First-principles data

r2SCAN+rVV10 gives Au₃Ge₂Bi₂ (C2/m) an imaginary part of the interband dielectric function at 0.5 eV of 99, an imaginary part of the interband dielectric function at 0.75 eV of 66, an imaginary part of the interband dielectric function at 1 eV of 49, an imaginary part of the interband dielectric function at 1.25 eV of 43, an imaginary part of the interband dielectric function at 1.5 eV of 40 and an imaginary part of the interband dielectric function at 2 eV of 23.

r²SCAN gives TbFe₄Al₉Si₆ (P4₂/nmc) an imaginary part of the interband dielectric function at 0.5 eV of 19, an imaginary part of the interband dielectric function at 0.75 eV of 25, an imaginary part of the interband dielectric function at 1 eV of 29, an imaginary part of the interband dielectric function at 1.25 eV of 25, an imaginary part of the interband dielectric function at 1.5 eV of 24 and an imaginary part of the interband dielectric function at 2 eV of 30.

r²SCAN gives MoNi5Cu2 (I4/mmm) an imaginary part of the interband dielectric function at 0.5 eV of 60, an imaginary part of the interband dielectric function at 0.75 eV of 61, an imaginary part of the interband dielectric function at 1 eV of 77, an imaginary part of the interband dielectric function at 1.25 eV of 57, an imaginary part of the interband dielectric function at 1.5 eV of 52 and an imaginary part of the interband dielectric function at 2 eV of 36.

r²SCAN predicts that TaNbWRu (F4̄3m) has an imaginary part of the interband dielectric function at 3 eV of 26 and an imaginary part of the interband dielectric function at 5 eV of 16.

r²SCAN gives Nb₃CTe₃ (P2₁/m) an imaginary part of the interband dielectric function at 0.5 eV of 45, an imaginary part of the interband dielectric function at 0.75 eV of 42, an imaginary part of the interband dielectric function at 1 eV of 29, an imaginary part of the interband dielectric function at 1.25 eV of 23, an imaginary part of the interband dielectric function at 1.5 eV of 20 and an imaginary part of the interband dielectric function at 2 eV of 16.

r²SCAN predicts that Ba₂Ca₃Al₃Ge₄ (P6̄2m) has an imaginary part of the interband dielectric function at 3 eV of 16 and an imaginary part of the interband dielectric function at 5 eV of 7.1.

r²SCAN predicts that Sr3Ni2 (Cmmm) has an imaginary part of the interband dielectric function at 3 eV of 6.6 and an imaginary part of the interband dielectric function at 5 eV of 1.9.

r²SCAN predicts that Ba2Mg3Zn6 (Cmmm) has an imaginary part of the interband dielectric function at 0.5 eV of 92, an imaginary part of the interband dielectric function at 0.75 eV of 56, an imaginary part of the interband dielectric function at 1 eV of 36, an imaginary part of the interband dielectric function at 1.25 eV of 26, an imaginary part of the interband dielectric function at 1.5 eV of 20 and an imaginary part of the interband dielectric function at 2 eV of 11.

r²SCAN gives Pt₇AuBi₂Sb₂ (I4/mmm) an imaginary part of the interband dielectric function at 0.5 eV of 104, an imaginary part of the interband dielectric function at 0.75 eV of 55, an imaginary part of the interband dielectric function at 1 eV of 42, an imaginary part of the interband dielectric function at 1.25 eV of 38, an imaginary part of the interband dielectric function at 1.5 eV of 34 and an imaginary part of the interband dielectric function at 2 eV of 17.

r2SCAN+rVV10 predicts that HgH (Fddd) has an imaginary part of the interband dielectric function at 0.5 eV of 0.10, an imaginary part of the interband dielectric function at 0.75 eV of 0.17, an imaginary part of the interband dielectric function at 1 eV of 2.7, an imaginary part of the interband dielectric function at 1.25 eV of 14, an imaginary part of the interband dielectric function at 1.5 eV of 17 and an imaginary part of the interband dielectric function at 2 eV of 19.

r²SCAN predicts that Ca₄Pd₃Ga (Pmm2) has an imaginary part of the interband dielectric function at 0.5 eV of 66, an imaginary part of the interband dielectric function at 0.75 eV of 47, an imaginary part of the interband dielectric function at 1 eV of 28, an imaginary part of the interband dielectric function at 1.25 eV of 20, an imaginary part of the interband dielectric function at 1.5 eV of 19 and an imaginary part of the interband dielectric function at 2 eV of 13.

r²SCAN gives SrNi2Ga2 (P4/nmm) an imaginary part of the interband dielectric function at 0.5 eV of 91, an imaginary part of the interband dielectric function at 0.75 eV of 52, an imaginary part of the interband dielectric function at 1 eV of 32, an imaginary part of the interband dielectric function at 1.25 eV of 25, an imaginary part of the interband dielectric function at 1.5 eV of 20 and an imaginary part of the interband dielectric function at 2 eV of 13.

r²SCAN predicts that CaPdAl (Pnma) has an imaginary part of the interband dielectric function at 0.5 eV of 69, an imaginary part of the interband dielectric function at 0.75 eV of 51, an imaginary part of the interband dielectric function at 1 eV of 32, an imaginary part of the interband dielectric function at 1.25 eV of 26, an imaginary part of the interband dielectric function at 1.5 eV of 21 and an imaginary part of the interband dielectric function at 2 eV of 12.

r²SCAN predicts that BaPd₂In₉ (P6/mmm) has an imaginary part of the interband dielectric function at 3 eV of 7.9 and an imaginary part of the interband dielectric function at 5 eV of 4.2.

r²SCAN gives Ca2Mg5Zn2Al (P4/mbm) an imaginary part of the interband dielectric function at 3 eV of 5.7 and an imaginary part of the interband dielectric function at 5 eV of 2.4.

r²SCAN gives Pt₈Sn (I4/mmm) an imaginary part of the interband dielectric function at 3 eV of 13 and an imaginary part of the interband dielectric function at 5 eV of 6.0.

r²SCAN predicts that Fe5Co3 (P4/mmm) has an imaginary part of the interband dielectric function at 0.5 eV of 16, an imaginary part of the interband dielectric function at 0.75 eV of 34, an imaginary part of the interband dielectric function at 1 eV of 29, an imaginary part of the interband dielectric function at 1.25 eV of 22, an imaginary part of the interband dielectric function at 1.5 eV of 19 and an imaginary part of the interband dielectric function at 2 eV of 20.

r²SCAN gives SrPt2P (P6222) an imaginary part of the interband dielectric function at 3 eV of 11 and an imaginary part of the interband dielectric function at 5 eV of 6.3.

r²SCAN predicts that V3Zn3C (Fd-3m) has an imaginary part of the interband dielectric function at 0.5 eV of 69, an imaginary part of the interband dielectric function at 0.75 eV of 47, an imaginary part of the interband dielectric function at 1 eV of 42, an imaginary part of the interband dielectric function at 1.25 eV of 37, an imaginary part of the interband dielectric function at 1.5 eV of 33 and an imaginary part of the interband dielectric function at 2 eV of 17.

r2SCAN+rVV10 predicts that CaLaRh (R-3m) has an imaginary part of the interband dielectric function at 3 eV of 9.4 and an imaginary part of the interband dielectric function at 5 eV of 4.6.

r²SCAN gives CaYNi₂As₂ (P3̄m1) an imaginary part of the interband dielectric function at 0.5 eV of 26, an imaginary part of the interband dielectric function at 0.75 eV of 39, an imaginary part of the interband dielectric function at 1 eV of 21, an imaginary part of the interband dielectric function at 1.25 eV of 13, an imaginary part of the interband dielectric function at 1.5 eV of 11 and an imaginary part of the interband dielectric function at 2 eV of 9.3.

r²SCAN predicts that Mg₅Si₃ (I4/mcm) has an imaginary part of the interband dielectric function at 3 eV of 26 and an imaginary part of the interband dielectric function at 5 eV of 4.6.

r²SCAN gives Zr₆Pt₇Ga₁₆ (Fm3̄m) an imaginary part of the interband dielectric function at 3 eV of 20 and an imaginary part of the interband dielectric function at 5 eV of 13.

r²SCAN predicts that V₄Mn₃Fe (Pmmm) has an imaginary part of the interband dielectric function at 3 eV of 23 and an imaginary part of the interband dielectric function at 5 eV of 9.7.